Calculated properties

SrScIr4 (F-43m) | r²SCAN | minimum Ir–Ir interatomic distance 2.65 Å | nearest-neighbour bond length d(Sc–Ir) 3.12 Å | nearest-neighbour bond length d(Sr–Ir) 3.12 Å
SnAu₂Te₃ (C2/m, no. 12) | r2SCAN+rVV10 | nearest-neighbour bond length d(Au–Sn) 2.66 Å | nearest-neighbour bond length d(Au–Te) 2.67 Å
C₁₀H₁₂ClF₆N₄OPPtS (P1̄, no. 2) | r2SCAN+rVV10 | nearest-neighbour bond length d(C–H) 1.08 Å | nearest-neighbour bond length d(C–N) 1.32 Å | nearest-neighbour bond length d(O–S) 1.47 Å | nearest-neighbour bond length d(P–F) 1.60 Å | nearest-neighbour bond length d(Pt–N) 2.04 Å | nearest-neighbour bond length d(Pt–Cl) 2.30 Å
Pt₃Pd₂Rh₃ (C2/m, no. 12) | r²SCAN | minimum Rh–Rh interatomic distance 2.67 Å | nearest-neighbour bond length d(Rh–Pt) 2.73 Å | nearest-neighbour bond length d(Pd–Pt) 2.74 Å | nearest-neighbour bond length d(Rh–Pd) 2.74 Å